First-principles data

CuFeNbO6 (space group P222) by r2SCAN+U -> E_form -1.68 eV atom⁻¹